Computed values

Q: What does DFT (r2SCAN) give for Pd3AuSb8 in R-3?
A: The electrons per atom (filled shells, Pd 4d) is 9.2, the band centre from the Fermi level (filled shells, Pd 4d) is -3.96 eV, the electrons per atom (filled shells, Au 5d) is 9.5, the band centre from the Fermi level (filled shells, Au 5d) is -5.54 eV, the electrons per atom (filled shells, Sb 5s) is 1.7 and the band centre from the Fermi level (filled shells, Sb 5s) is -9.41 eV.

Q: What does DFT (r2SCAN) give for intermetallic Co5RuGa6 in #65?
A: The electrons per atom (filled shells, Co 3d) is 8.0, the band centre from the Fermi level (filled shells, Co 3d) is -1.76 eV, the electrons per atom (filled shells, Ru 4d) is 7.6, the band centre from the Fermi level (filled shells, Ru 4d) is -2.67 eV, the electrons per atom (filled shells, Ga 4s) is 1.0 and the band centre from the Fermi level (filled shells, Ga 4s) is -7.84 eV.

Task: estimate the r2SCAN+rVV10 result for AlP3N3HBr4Cl6 in #2.
Answer: electrons per atom (filled shells, H 1s) 0.4, band centre from the valence band top (filled shells, H 1s) -8.13 eV, electrons per atom (filled shells, Br 4p) 5.5, band centre from the valence band top (filled shells, Br 4p) -0.93 eV, electrons per atom (filled shells, Cl 3p) 5.1 and band centre from the valence band top (filled shells, Cl 3p) -3.46 eV

Q: What does DFT (r2SCAN) give for intermetallic Pt2AgSn in #123?
A: The electrons per atom (filled shells, Sn 5p) is 2.7 and the band centre from the Fermi level (filled shells, Sn 5p) is -4.95 eV.

Task: estimate the DFT (r2SCAN) result for intermetallic Fe7Zn in #225.
Answer: electrons per atom (filled shells, Fe 3d) 6.8, band centre from the Fermi level (filled shells, Fe 3d) -2.67 eV, electrons per atom (filled shells, Zn 3d) 9.9 and band centre from the Fermi level (filled shells, Zn 3d) -7.50 eV

Task: estimate the DFT (r2SCAN) result for intermetallic HfRuIn5 in #123.
Answer: electrons per atom (filled shells, Hf 5d) 3.2, band centre from the Fermi level (filled shells, Hf 5d) -2.40 eV, electrons per atom (filled shells, Ru 4d) 7.6, band centre from the Fermi level (filled shells, Ru 4d) -2.00 eV, electrons per atom (filled shells, In 5s) 1.0 and band centre from the Fermi level (filled shells, In 5s) -6.19 eV

Q: What does DFT (r2SCAN) give for Ag3InP2O8 in #12?
A: The electrons per atom (filled shells, Ag 4d) is 9.9, the band centre from the valence band top (filled shells, Ag 4d) is -1.76 eV, the electrons per atom (filled shells, In 5s) is 0.5, the band centre from the valence band top (filled shells, In 5s) is -7.49 eV, the electrons per atom (filled shells, In 5p) is 0.8 and the band centre from the valence band top (filled shells, In 5p) is -5.88 eV.

Q: What does r2SCAN+U+rVV10 give for lead iron iodide (PbFe2I8) in #12?
A: The electrons per atom (filled shells, Pb 6s) is 2.0, the band centre from the valence band top (filled shells, Pb 6s) is -6.95 eV, the electrons per atom (filled shells, Pb 6p) is 1.6, the electrons per atom (filled shells, Fe 3d) is 6.1, the band centre from the valence band top (filled shells, Fe 3d) is -5.50 eV and the electrons per atom (filled shells, I 5p) is 5.3.